Calculated properties

- bare W(110) surface, (2,4-dimethylpentadienyl)(ethylcyclopentadienyl)ruthenium adsorbed, cell footprint 1.13 nm²: transition-state theory on rev-vdW-DF2//r²SCAN+rVV10 (remark: this method missed its lab check on desorption; crowded by its periodic images; the adsorbed molecule has a nearly broken bond) molecular desorption activation energy from the local Arrhenius slope at 250 °C 4.00 eV, log10 of the rate constant for non-dissociative desorption in s⁻¹ at 150 °C -27.6, log10 of the rate constant for non-dissociative desorption in s⁻¹ at 250 °C -18.5, log10 of the rate constant for non-dissociative desorption in s⁻¹ at 350 °C -12.3, log10 of the rate constant for non-dissociative desorption in s⁻¹ at 450 °C -7.9
- exchange reaction ZrCl₄(g) + BH₃(g) → ZrHCl₃(g) + BH₂Cl(g): PBE0-D3(BJ)//ωB97X-D3(BJ) (remark: not checked against measurements) enthalpy of reaction at 298 K 98.3 kJ/mol
- amorphous In-Ga-Zn-O (In:Ga:Zn = 2:1:1), random atom, without defects: r²SCAN ΔSCF (remark: not checked against measurements; a learned potential made the glass) O 1s core-level shift (CLS) averaged over the 6 sites with 3 In as bonded neighbours and referenced to the mean O binding energy in the defect-free film -0.40 eV, O 1s XPS binding energy shift from the oxygen average of the defect-free film, mean of the 5 sites coordinated to 3 In and 1 Ga 0.23 eV, O 1s XPS binding energy shift from the oxygen average of the defect-free film, mean of the 7 sites coordinated to 3 In and 1 Zn 0.02 eV, O 1s core-level shift (CLS) averaged over the 6 sites with 4 In as bonded neighbours and referenced to the mean O binding energy in the defect-free film -0.21 eV, O 1s XPS binding energy shift from the oxygen average of the defect-free film, mean of the 6 sites coordinated to 1 In and 2 Ga 0.28 eV, O 1s BE shift vs. the defect-free film's O mean (average of the 4 sites with 1 In, 1 Ga, and 1 Zn nearest neighbors) -0.03 eV
- diamond cubic Si in Fd-3m, B on Si's site next to In on Si's site, in its lowest form at each charge: r2SCAN meta-GGA (remark: the pair may not be bound) lowest principal value of the defect elastic dipole, q = -2, Fermi energy at the valence-band maximum (expansion positive) -4.2 eV, middle eigenvalue of the elastic dipole tensor, charge state -2, EF at the valence band maximum (positive for lattice expansion) -4.2 eV, elastic dipole tensor, max. principal value (q = -2, EF at VBM, > 0 for expansion) -2.4 eV
- dissociative electron capture by gaseous SeOF₃ to give SeF₃ + O⁻: CCSD(T)//ωB97X-D3(BJ) (remark: not checked against measurements) 0 K thermochemical threshold energy 1.31 eV
- surface decomposition of SiHI* to SiI* + H* on the Si termination of CoSi₂(111): harmonic transition-state theory on RPBE//rev-vdW-DF2 lg(k_fwd/s⁻¹) at 200 °C 4.7, lg(k_fwd/s⁻¹) at 300 °C 6.2, lg(k_fwd/s⁻¹) at 400 °C 7.3, log10(k_rev/s⁻¹) at 300 °C, per site at unit coverages 3.4
- clean TiN(100) surface, reaction NMe3 → C3H8N* + H* (by C-H scission, on the surface's metal atoms; NMe3 = trimethylamine), in-plane cell area 1.16 nm², pressure of the gas 10 Pa: transition-state theory on r²SCAN+rVV10 (remark: this method missed its lab check on sticking probabilities; assumes that the H is carried off) base-10 logarithm of the per-site net rate in s⁻¹ at 150 °C, assuming no competing reactions -8.7, base-10 logarithm of the per-site net rate in s⁻¹ at 250 °C, assuming no competing reactions -7.0, base-10 logarithm of the per-site net rate in s⁻¹ at 350 °C, assuming no competing reactions -5.9, base-10 logarithm of the per-site net rate in s⁻¹ at 450 °C, assuming no competing reactions -5.0
- amorphous InGaZnO4 of low density (5.24 g/cm³), O atom (neighbours Zn at 1.96 Å (which has 4 O), Zn at 1.98 Å (4 O), In at 2.19 Å (6 O), In at 2.22 Å (4 O); 2.51 Å from the defect) at an O vacancy (charge 0; the missing O was bonded to 2 In and 1 Zn; nearest metals In at 1.6 Å, In at 1.7 Å, Zn at 2.2 Å, Ga at 3.2 Å and Zn at 3.3 Å), 1 eV broadening, energy scale calibrated to ZnO's measured peak: r²SCAN with half a core hole (remark: such values missed their lab check; a learned potential made the glass) leading-edge position of the O K-edge XAS at σ_abs = 0.25 Mb 531.39 eV, O K-edge XAS intensity-weighted average energy (IWAE, 528–548 eV) 538.48 eV, position of the 1st of 3 absorption peaks at the O K edge 533.8 eV, E_peak (O K-edge XAS, 2nd of 3 peaks) 538.1 eV, O K-edge absorption peak energy (3rd of 3 peaks) 539.8 eV
- α-cristobalite SiO2(101) with 4.9 single silanols per nm², etch step (*NH)(*O)2SiF + H2O(g) → (*NH)(*O)SiF(OH) + *OH (H2O breaking the Si-O back bond; NH in place of one of the site's O neighbours), 1.63 nm² cell: transition-state theory on HSE06-D3(BJ)//r²SCAN+rVV10 (remark: r2SCAN+rVV10 missed its lab check on barriers; a higher saddle may lie on the way) log10 of the reaction rate per free site in s⁻¹ from the gas phase at 1 Torr and 25 °C -18.4, log10 of the reaction rate per free site in s⁻¹ from the gas phase at 1 Torr and 250 °C -9.8, log10 of the reaction rate per free site in s⁻¹ from the gas phase at 1 Torr and 600 °C -5.1, log10 of the rate constant in s⁻¹ for reaction from the adsorbed state at 25 °C -18.0, log10 of the rate constant in s⁻¹ for reaction from the adsorbed state at 250 °C -5.3, log10 of the rate constant in s⁻¹ for reaction from the adsorbed state at 600 °C 1.4
- the gas-phase reaction Hdmap → CH3C(CH2)OH + HN(CH3)2, Hdmap: 1-dimethylamino-2-propanol: ωB97M-V//PBE0-D3(BJ) (remark: not checked against measurements) reaction enthalpy at 298 K 62.7 kJ/mol
- Ba5Sn3 in I4/mcm, r2SCAN structure: LAK + Boltzmann transport with a constant mean free path (remark: not checked against measurements; its Fermi surface is small, so slight doping could change this greatly) [ρ(B) − ρ(0)]/ρ(0) (orbital, B ⊥ J, mean of three axes, Bλ = 100 T nm) 2.7 %, [ρ(B) − ρ(0)]/ρ(0) (orbital, B ⊥ J, mean of three axes, Bλ = 1000 T nm) 120 %, longitudinal orbital MR ratio [ρ(B) − ρ(0)]/ρ(0) at Bℓ = 100 T nm, three-axis mean 0.25 %, longitudinal orbital MR ratio [ρ(B) − ρ(0)]/ρ(0) at Bℓ = 1000 T nm, three-axis mean 3.0 %
- gaseous FeO(OH), name: hydroxooxoiron: binary-encounter-Bethe (BEB) theory on Hartree-Fock orbitals with an ωB97M-V threshold (remark: not checked against measurements; its ionization threshold is unsure; Hartree-Fock's electronic state may differ from DFT's; a ground state's spin is unsure) 12 eV total electron ionisation (EI) cross-section 0.0375 Å², 15 eV total electron ionisation (EI) cross-section 0.482 Å², 20 eV total electron ionisation (EI) cross-section 1.56 Å², 30 eV total electron ionisation (EI) cross-section 3.34 Å², 50 eV total electron ionisation (EI) cross-section 5.14 Å², 70 eV total electron ionisation (EI) cross-section 5.82 Å²
- an isolated pair of neutral As and Hg atoms, lowest electronic state found, relative to the separate atoms: scalar-relativistic r²SCAN (remark: not checked against measurements) two-body interaction energy at 0.35 Å separation 9081.5 eV, two-body interaction energy at 0.4 Å separation 6255.0 eV, two-body interaction energy at 0.45 Å separation 4420.6 eV, two-body interaction energy at 0.5 Å separation 3155.0 eV, two-body interaction energy at 0.6 Å separation 1664.8 eV, two-body interaction energy at 0.7 Å separation 948.2 eV
- the aqueous cleavage of the Ge-Si bond of GeH2(SiH3)-SiH3 (a cluster model of SiGe) by HF with acetic acid, 3 further explicit waters, etchant at 1 mol/L, its parts already together, direct path with no adduct: ωB97M-V/SMD//B3LYP-D4 (remark: this method missed its lab check; ωB97M-V's barriers for Ge and SiGe are far above those from measured etch rates) overall free-energy barrier ΔG‡ (25 °C, largest climb from the reactants or any earlier minimum) 167.1 kJ/mol, log10 of the per-bond transition state theory rate in s⁻¹ at 25 °C with 1 M preformed etchant complex -16.5
- reaction Al(EtCp)Cl2* → AlCl2* + (EtCp)* on Al-terminated RuAl(100): optB88-vdW//rev-vdW-DF2 (remark: the same calculation in rev-vdW-DF2 missed its lab check) ETS − EIS, with the adsorbed reactant as initial state 1.01 eV, Ea,app (from the gas-phase reactant) -1.60 eV
- dissociative electron capture by gaseous MnOBr₂ to give MnBr₂ + O⁻: B2GP-PLYP-D3(BJ)//ωB97X-D3(BJ) (remark: not checked against measurements; spin-contaminated) 0 K thermochemical threshold energy 0.24 eV
- bare Ru(101̄0) surface, simulation cell with a 0.92 nm² cross-section parallel to the surface: rev-vdW-DF2//r²SCAN+rVV10 (remark: r2SCAN+rVV10's magnetism here may be an artefact) E_vac − EF 5.01 eV
- amorphous In-Ga-Zn-O (In:Ga:Zn = 5:1:3), In atom (bonded to 6 O at 2.08 to 2.54 Å), quenched, defect-free, sample ID 3: r²SCAN with semicore states (remark: such values missed their lab check, which had only other elements; a learned potential made the glass) ¹¹⁵In NMR quadrupolar coupling parameter C_Q 291 MHz
- Al_i in amorphous Ti₄₂Si₈N₅₀, relaxation started from the biggest holes in the network, averaged over sites: r2SCAN meta-GGA (remark: not checked against measurements; a learned potential made the glass) solution energy referenced to bulk Al -0.35 eV
- single Mg atom on suspended single-layer 1T-PtSe₂ with one V_Se in the top face, adsorption site on approach from below: r²SCAN+rVV10 (remark: this method missed its lab check) z coordinate relative to the sheet's mid-plane -2.19 Å
- HfO2 in P42/nmc, interstitial Ta: DD-RSH-CAM (remark: a lower state may be missing; spin-orbit coupling matters here, and is left out; less sure for a partly filled d or f shell; a charge may not be stable; this method missed its lab check) charge-state transition level (+2/+3) referenced to the VBM 4.64 eV, charge-state transition level (+2/+3) under the CBM 2.68 eV, charge-state transition level (+1/+2) referenced to the VBM 4.65 eV, charge-state transition level (+1/+2) under the CBM 2.67 eV
- non-crystalline Si₃N₄ with 4.3 surface NH₂ and 4.3 surface NH per square nanometer, tetrakis(ethylmethylamido)hafnium adsorbed on a full inhibitor layer of acetic acid (bound by AcOH + NH2* → C2H3O2* + NH3; 4.3 per nm²), less one molecule per cell,, cell footprint 1.16 nm²: transition-state theory on HSE06-D3(BJ)//r²SCAN+rVV10 (remark: not checked against measurements; crowded by its periodic images; one patch of a glass that a learned potential made; the slab has a lower form; with estimated vibrations) molecular desorption activation energy from the local Arrhenius slope at 250 °C 1.11 eV, log10 of the rate constant for non-dissociative desorption in s⁻¹ at 150 °C 9.1, log10 of the rate constant for non-dissociative desorption in s⁻¹ at 250 °C 11.6
- 2H-molybdenum(IV) sulfide in P6₃/mmc, Ta substitutional on Mo, 2H polytype, at the measured lattice, charge -1, atom: Mo with 6 S at 2.40 to 2.41 Å, 3.2 Å from the defect: PBEsol ΔSCF on r²SCAN geometries (remark: such values missed their lab check, which had only other elements) Mo 3d core-level shift relative to the perfect crystal -0.48 eV
- one Ag atom on free-standing monolayer 1H-WS2 with one S vacancy in the upper face: r²SCAN+rVV10 (remark: not checked against measurements) penetration barrier from above, relative to the landing site 6.98 eV, crossing barrier from the lower face to the upper face, with the landed adatom as initial state 5.47 eV
- Zr(NEtMe)4 adsorbed on Mo(110), with half a layer of O in threefold hollows (2×1), non-dissociative adsorption, θ = 0.55 nm⁻²: r²SCAN+rVV10 (remark: at best metastable, as a reacted form is lower in r2SCAN+rVV10) Bader net charge on the adsorbed molecule or its fragments 0.41 e, work function change upon adsorption -1.17 eV
- SiHMe3 adsorbed on hydroxylated α-Al2O3(0001), with 15.3 bridging OH per nm², non-dissociative adsorption, θ = 0.73 nm⁻²: r²SCAN+rVV10 minimum nonbonded H(ads)···H(surf) distance 2.02 Å
- the gas-phase dissociative ionization e⁻ + LaCl3(NHMe2) → LaCl2(NHMe2) + Cl⁺ + 2 e⁻: B2GP-PLYP-D3(BJ)//ωB97X-D3(BJ) (remark: not checked against measurements) 0 K thermochemical threshold energy 18.58 eV
- wurtzite AlN with 4.17% B and 4.17% Lu on the cation sublattice, unstressed, disorder represented by a single Al₄₄B₂Lu₂N₄₈ quasirandom cell: HSE06 hybrid DFT (remark: not checked against measurements) a-axis lattice constant 3.108 Å, unit-cell parameter c 4.964 Å
- dissociative electron attachment to gas-phase IrI producing Ir⁻ and I: CCSD(T)//ωB97X-D3(BJ) (remark: not checked against measurements) 0 K thermochemical threshold energy 0.91 eV
- 4H-carborundum, Cr substitutional on C, substitutional site 2a, coordination number 4 with Si ligands, mean bond length at the site 1.89 Å: DD-RSH-CAM Cr–C nearest-neighbour bond length for charge +3 2.16 Å, Δr(Cr) from the lattice site, q = +3 1.23 Å, Cr–C nearest-neighbour bond length for charge +2 2.14 Å, Δr(Cr) from the lattice site, q = +2 1.32 Å, Cr–C nearest-neighbour bond length for charge +1 2.13 Å, Δr(Cr) from the lattice site, q = +1 1.32 Å
- an isolated pair of neutral Rh and Os atoms, lowest electronic state found, relative to the separate atoms: scalar-relativistic CCSD(T) (remark: not checked against measurements; lacks spin-orbit coupling, which matters here) two-body interaction energy at 1.1 Å separation 144.4 eV, two-body interaction energy at 1.2 Å separation 86.18 eV, two-body interaction energy at 1.3 Å separation 50.56 eV, two-body interaction energy at 1.4 Å separation 28.80 eV, two-body interaction energy at 1.5 Å separation 15.63 eV, two-body interaction energy at 1.6 Å separation 7.797 eV
- fcc iridium, substitutional Fe: r2SCAN meta-GGA local moment of the impurity atom 3.2 μB, difference in total spin moment between the defective and perfect supercells, M(defect) − M(perfect) 3.6 μB